Computed values

GW (G₀W₀@PBEsol) run on tetragonal BaTiO3, biaxial ε_∥ = +2.4%, (110) plane finished: calculated min. direct gap = 3.859 eV; vs lab value: unstrained BaTiO3 (P4mm): smallest direct gap 3.05 eV (298 K, optical absorption)
PBEsol run on cubic V6GaGe (Pm-3), ε_biax = +2% in the (001) plane, all other strains zero finished: ⟨d_NN⟩ = 2.425 Å, minimum distance from Ga to its nearest neighbors = 2.675 Å, distance from gallium to the furthest atom in its first coordination sphere = 2.694 Å
LDA run on rhombohedral ZrVN2 (R-3m) finished: heat of formation = -1.7 eV/atom
PBE run on trigonal CaCd2P2 (P-3m1), at the lattice parameters of CaCd2As2 finished: ⟨d_NN⟩ = 2.787 Å, P-site bond length averaged over the 7 nearest neighbours = 2.903 Å
PET-OMat-S (machine-learned potential) run on rhombohedral MnCo3Ni (R3m) finished: isotropic shear modulus μ (Hill approximation) = 98.11 GPa, E_VRH = 238.2 GPa, elastic modulus C11 = 299.9 GPa, elastic modulus C12 = 78.24 GPa, elastic modulus C13 = 40.06 GPa, elastic modulus C33 = 331.8 GPa
PBEsol run on ordered In0.75Ga0.25Te0.5Se0.5, sheet, -2% in-plane uniaxial strain perpendicular to the shortest lattice vector finished: effective mass of electrons = 0.20 m0
PBE run on rhombohedral La2ZnMoO6 (R-3) finished: unit-cell parameter a = 5.772 Å, c-axis length = 13.53 Å, volumetric mass density = 6.830 g/cm³, ⟨d_NN⟩ = 2.110 Å
MACE-MPA-0 (machine-learned potential) run on tetragonal Sr2CaTi3O9 (P4/mmm), at a pressure of 4.5 GPa finished: volume per atom = 12 Å³ per atom
PET-OMat-S (machine-learned potential) run on ZrV3O8 (C2/m), -3% uniaxial strain along [010], other dimensions held finished: strain energy per atom = 11.99 meV atom⁻¹, uniaxial tensile stress (negative in compression) = -11.90 GPa
rev-vdW-DF2 run on Sn2AsI (Pmc21), -2.4% uniaxial strain along [001] finished: volume per atom = 31 Å³ per atom
PET-MAD-S 1.6 (machine-learned potential) run on monoclinic TiSi2O6 (C2), biaxial ε_∥ = +1.5%, (001) plane finished: lowest Γ-point phonon frequency excluding acoustic modes (imaginary reported as negative) = 71.84 cm-1
PET-MAD-S 1.6 (machine-learned potential) run on rhombohedral MoSn3S8 (R-3m), biaxial ε_∥ = -1.2%, (0001) plane finished: strain energy per atom = 1.808 meV atom⁻¹, average of the two in-plane principal stresses (tension taken as positive) = -1.042 GPa
WC run on α′-Ag3In (Pm-3m) (remark: doubtful) finished: electronic density of states near the Fermi level (within about 0.2 eV) = 0.297 states/eV per atom
PBEsol run on InS, sheet, -0.75% in-plane uniaxial strain perpendicular to the shortest lattice vector (remark: doubtful) finished: directionally averaged hole effective mass (harmonic mean) = 3.798 m0
SevenNet-l3i5 (machine-learned potential) run on tetragonal ordered Ba0.5Sr0.5HfO3 (P4/mmm), at a pressure of 12 GPa finished: volume per atom = 14 Å³ per atom
PBEsol run on Al8As7P (Pmm2) finished: volume per atom = 23 Å³ per atom